Compound, Symmetry, System, Theory, Remark, Result
GaAl6Sb7, R3m, -, r2SCAN meta-GGA, -, lattice parameter a 4.365 Å; cell parameter along the c axis 74.80 Å
InAsS₃, -, atomically thin sheet, PBEsol+D3(BJ), -, electron affinity (EA) 4.84 eV
Hf₂CoSn (1 0 0) surface, P2₁/m, 5.4 Å film, r2SCAN meta-GGA, -, electronic density of states near the Fermi level (within about 0.2 eV) 0.712 states/eV per atom
AuCuSi, F-43m, -, r2SCAN+rVV10+SOC, -, atomic volume 15.5 Å3/atom
Ni₄AuGa₃, P4/mmm, -, MS-PBEl, -, electronic density of states near the Fermi level (within about 0.4 eV) 0.492 states/eV per atom
AgPS₄, P1̄, "neutral vacancy on the sulfur sublattice (V_S) (site 2 of 4), 36-atom cell", DFT-LDA, doubtful, total spin moment per cell 0.000 μB
VMn₂Co (1 1 0) surface, Fm3̄m, 8.0 Å film, r2SCAN meta-GGA, doubtful, electronic density of states near the Fermi level (within about 0.2 eV) 0.436 states/eV per atom; spin polarization around the Fermi energy -18.01 %; largest local magnetic moment (spin contribution) 3.490 μB
Ge₅Si₂C₉, Pm, "neutral vacancy on the carbon sublattice (V_C) (site 1 of 9), 32-atom cell, from the pure elements", r2SCAN meta-GGA, doubtful: it includes the strain energy of another functional's geometry, E_f 0.46 eV
Cd₃Zn₂S₃Te₂ (1 0 0) surface, I4̄m2, 4.2 Å film, N12, doubtful: it includes the strain energy of another functional's geometry, specific surface energy 0.17 J/m²
SnSTe, I4₁md, "neutral antisite tellurium on the tin sublattice (Te_Sn), 24-atom cell", SCAN+rVV10, -, electronic density of states near the Fermi level (within about 0.4 eV) 0.281 states/eV per atom
WSn3S5Se3, Cm, "neutral W-on-Sn antisite (next to 5 S and 1 Se), 24-atom cell", r2SCAN meta-GGA, -, electronic density of states near the Fermi level (within about 0.4 eV) 0.219 states/eV per atom
YScAu₂Ga₂, -, "(112̄0) slab, about 9 Å thick", HISS+SOC, -, calculated VBM–CBM gap 0.00 eV
In₂NAs (1 1 0) surface, Pmc2₁, 16.9 Å film, BEEF-vdW, -, electron affinity (EA) 4.88 eV
FePtPdCu, I-4m2, "Pb substituting for Pd, 1 in 8", r2SCAN meta-GGA, -, "lattice parameter a 3.943 Å; cell parameter along the c axis 7.134 Å; doped-site bond distance d_avg, averaged over the 12 nearest neighbours 2.774 Å; ΔV_atom/V_atom 2.061 %"
MnNi₃Ga, -, "(110) slab, about 8 Å thick (on the ordered crystal's own axes), with Pt for the outermost Ni", HISS, -, calculated VBM–CBM gap 0.00 eV
PdF₄, Fdd2, -, r2SCAN-L, -, calculated lowest direct bandgap 0.988 eV